Q: What does HSE06 ΔSCF on r2SCAN geometries give for a Zn atom (neighbours O at 1.94, 1.99 and 2.12 Å; H at 1.54 Å; nearest metal Zn at 3.05 Å; 1.54 Å from the defect) at an O vacancy holding one H (charge -1; as H on metal; the missing O was bonded to 2 Ga and 2 Zn; nearest metals Zn at 2.0 Å, Ga at 2.0 Å, Zn at 2.0 Å, Ga at 2.4 Å and Zn at 3.3 Å) in non-crystalline InGaZnO4 (remark: not checked against measurements; a learned potential made the glass; metals trap two of the electrons, and in HSE06 such forms are almost never as stable as charge +1; without the cell's charged background, about 0.2 eV higher per unit of positive charge)?
A: The Zn 2p core-level binding energy shift relative to the Zn average in the defect-free film is -0.02 eV.

Q: What does HSE06 ΔSCF on r2SCAN geometries give for a Zn atom (neighbours O at 1.91, 1.95, 2.00 and 2.05 Å; nearest metal Zn at 3.00 Å) in amorphous InGaZnO_x (In/Ga/Zn molar ratio 1/1/2) (defect-free, quenched sample 5) (remark: not checked against measurements; a learned potential made the glass)?
A: The Zn 2p core-level binding energy shift relative to the Zn average in the defect-free film is -0.20 eV.

Q: What does HSE06 ΔSCF on r2SCAN geometries give for the metal atom (of those within 4 Å) whose 1s level changes most at interstitial H (charge +1) in amorphous In-Zn mixed oxide with a molar In-to-Zn ratio of 1:3 (remark: not checked against measurements; a learned potential made the glass; without the cell's charged background, about 0.2 eV higher per unit of positive charge; some sites include a lasting rearrangement of the glass)?
A: The average Zn 2p binding energy shift for 15 sites occupied by Zn, with respect to the Zn average in the defect-free film is 0.20 eV, the minimum Zn 2p core-level shift (CLS) across 15 Zn sites, referenced to the mean Zn binding energy in the defect-free film is -0.35 eV and the Zn 2p chemical shift with respect to the average Zn 2p binding energy in the defect-free film, highest of 15 sites where that atom is zinc is 1.02 eV.

Q: What does LAK ΔSCF on r2SCAN geometries give for a Zn atom (neighbours O at 1.95, 1.96, 1.97 and 2.07 Å; nearest metal Zn at 2.93 Å; 2.36 Å from the defect) at an O vacancy (charge +2; the missing O was bonded to 2 In and 2 Zn; nearest metals In at 2.2 Å, Zn at 2.3 Å, Zn at 2.4 Å, In at 2.5 Å and In at 3.4 Å) in amorphous InGaZnO_x (In/Ga/Zn molar ratio 4/2/3) (remark: not checked against measurements; a learned potential made the glass; without the cell's charged background, about 0.2 eV higher per unit of positive charge)?
A: The Zn 2p core-level binding energy shift relative to the Zn average in the defect-free film is 0.35 eV.

Q: What does r2SCAN ΔSCF give for a Zn atom (with a share of the trapped electrons; neighbours O at 1.99, 2.01 and 2.05 Å; nearest metal Zn at 2.64 Å; 1.55 Å from the defect) at an O vacancy (charge 0; the missing O was bonded to 1 In and 3 Zn; nearest metals Zn at 1.5 Å, Zn at 1.7 Å, Zn at 1.7 Å, Zn at 2.7 Å and In at 3.0 Å) in amorphous In-Zn mixed oxide with a molar In-to-Zn ratio of 1:1 (remark: not checked against measurements; a learned potential made the glass; it may ionize in a larger cell; includes a lasting rearrangement of the glass)?
A: The Zn 2p core-level binding energy shift relative to the Zn average in the defect-free film is 0.02 eV.

Task: estimate the HSE06 ΔSCF on r2SCAN geometries result for a Zn atom (neighbours O at 1.88, 1.95, 1.99 and 2.00 Å; nearest metal Zn at 2.70 Å; 3.9 Å from the defect) at interstitial H (charge +1; as a hydroxyl; nearest metals Zn at 2.5 Å, In at 2.6 Å, Ga at 2.7 Å, In at 2.8 Å and Zn at 2.9 Å) in amorphous InGaZnO_x (In/Ga/Zn molar ratio 1/1/4) (remark: not checked against measurements; a learned potential made the glass; without the cell's charged background, about 0.2 eV higher per unit of positive charge).
Answer: Zn 2p core-level binding energy shift relative to the Zn average in the defect-free film -0.56 eV

Task: estimate the HSE06 ΔSCF on r2SCAN geometries result for a Zn atom (with a share of the trapped electrons; neighbours O at 2.02, 2.03 and 2.22 Å; nearest metal Zn at 2.36 Å; 3.41 Å from the defect) at interstitial H (charge -1; as a hydroxyl; nearest metals Zn at 2.5 Å, Zn at 2.5 Å, Zn at 2.6 Å, Zn at 2.8 Å and Zn at 3.0 Å) in amorphous InGaZnO_x (In/Ga/Zn molar ratio 1/3/6) (remark: not checked against measurements; a learned potential made the glass; it may ionize in a larger cell; metals trap two of the electrons, and in HSE06 such forms are almost never as stable as charge +1; without the cell's charged background, about 0.2 eV higher per unit of positive charge).
Answer: Zn 2p core-level binding energy shift relative to the Zn average in the defect-free film -0.84 eV

Q: What does HSE06 ΔSCF on r2SCAN geometries give for S incorporated on the O sublattice in wurtzite ZnO in P6_3mc, no. 186 (charge 0, atom: Zn with 3 O at 1.96 to 1.97 Å and 1 S at 2.24 Å, 2.2 Å from the defect) (remark: such values missed their lab check, which had only other elements)?
A: The binding-energy shift of the Zn 2p photoemission peak from its position in the defect-free material is 0.10 eV.

Q: What does HSE06 ΔSCF on r2SCAN geometries give for a Zn atom (neighbours O at 1.97, 2.01 and 2.03 Å; H at 1.61 Å; nearest metal Ga at 3.05 Å; 1.61 Å from the defect) at an O vacancy holding two H (charge +2; as one H on metal and a hydroxyl; the missing O was bonded to 2 In, 1 Ga and 1 Zn; nearest metals Zn at 1.9 Å, In at 2.2 Å, Ga at 2.4 Å, In at 2.6 Å and Zn at 3.2 Å) in amorphous In-Ga-Zn oxide (In:Ga:Zn = 2:1:2) (remark: not checked against measurements; a learned potential made the glass; without the cell's charged background, about 0.2 eV higher per unit of positive charge)?
A: The Zn 2p core-level binding energy shift relative to the Zn average in the defect-free film is 0.47 eV.

Task: estimate the r2SCAN ΔSCF result for a Zn atom (neighbours O at 1.88, 1.93 and 2.00 Å; nearest metal In at 3.00 Å; 2.36 Å from the defect) at an O vacancy (charge +2; the missing O was bonded to 2 In and 2 Zn; nearest metals In at 2.2 Å, In at 2.3 Å, Zn at 2.4 Å, Zn at 2.8 Å and Zn at 3.0 Å) in amorphous InGaZnO_x (In/Ga/Zn molar ratio 3/1/1) (remark: not checked against measurements; a learned potential made the glass; without the cell's charged background, about 0.2 eV higher per unit of positive charge).
Answer: Zn 2p core-level binding energy shift relative to the Zn average in the defect-free film 0.54 eV

Q: What does LAK ΔSCF on r2SCAN geometries give for a Zn atom (neighbours O at 1.93, 1.93, 1.97 and 2.00 Å; nearest metal Zn at 2.82 Å; 3.79 Å from the defect) at interstitial H (charge +1; as a hydroxyl; nearest metals Zn at 2.3 Å, Zn at 2.4 Å, Ga at 2.5 Å, In at 2.9 Å and In at 2.9 Å) in amorphous InGaZnO_x (In/Ga/Zn molar ratio 2/1/3) (remark: not checked against measurements; a learned potential made the glass; without the cell's charged background, about 0.2 eV higher per unit of positive charge)?
A: The Zn 2p core-level binding energy shift relative to the Zn average in the defect-free film is -0.02 eV.

Q: What does r2SCAN ΔSCF give for a Zn atom (with a share of the trapped electrons; neighbours O at 1.92 and 2.03 Å; H at 2.01 Å; nearest metal Zn at 2.44 Å; 2.01 Å from the defect) at an O vacancy holding one H (charge -1; as H on metal; the missing O was bonded to 4 Zn; nearest metals Zn at 1.8 Å, Zn at 1.9 Å, Zn at 2.1 Å, Zn at 2.7 Å and Zn at 3.1 Å) in amorphous In-Zn oxide (In:Zn = 1:5) (remark: not checked against measurements; a learned potential made the glass; it may ionize in a larger cell; metals trap two of the electrons, and in HSE06 such forms are almost never as stable as charge +1; without the cell's charged background, about 0.2 eV higher per unit of positive charge)?
A: The Zn 2p core-level binding energy shift relative to the Zn average in the defect-free film is 0.36 eV.